Simulation summary

We ran vdW-DF-C09 on V substituting for Si (site 2 of 2) in HfZrSi2O8 in Cm (25% V) and found that its cell spin magnetic moment is 1 μB and its highest spin magnetic moment among all atomic sites is 0.920 μB.
When tetragonal ThCu2Si2 in I4/mmm, No. 139 is calculated with DFT (r2SCAN), the a is 4.119 angstrom and the unit-cell edge length c is 9.741 angstrom. In experiments on ThCu2Si2 (I4/mmm), a = 4.104, c = 9.864 Å (ThCr2Si2 type, X-ray diffraction).
When the (100) surface of YAgTe2 in P-421m (6.9 Å film) is calculated with hybrid DFT (HSE06), the calculated minimum direct band gap is 2.039 eV.
We ran mBJ on monoclinic HfSnO4 in P2_1/c, No. 14 and found that its calculated electronic band gap is 4.25 eV.